Simulation summary

Task: estimate the r2SCAN result for P on Sr's site in cubic SrTiO3 (Pm-3m).
Answer: Q_Bader(P), q = +3 3.86 e and Q_Bader(P), q = +1 2.30 e

Q: What does r2SCAN give for P_i in anatase titanium dioxide (I4_1/amd)?
A: The Q_Bader(P), q = +5 is 3.86 e.

Task: estimate the r2SCAN result for P_i in zincite (zinc oxide).
Answer: Q_Bader(P), q = +1 1.27 e and Q_Bader(P), q = 0 0.43 e

Task: estimate the r2SCAN result for P_O in alpha-quartz germania (P3_121).
Answer: Q_Bader(P), q = +5 2.71 e, Q_Bader(P), q = +4 2.81 e, Q_Bader(P), q = +3 1.84 e, Q_Bader(P), q = +1 0.83 e, Q_Bader(P), q = 0 -0.26 e and Q_Bader(P), q = -1 -0.61 e